compound, symmetry, system, method, surface energy γ [J/m^2]
hexagonal LiYSi, P-62m, (20-21) surface plane, r2SCAN+rVV10, 1.38
tetragonal CsCu4S3, P4/mmm, (001) surface plane, DFT-PBE, 0.23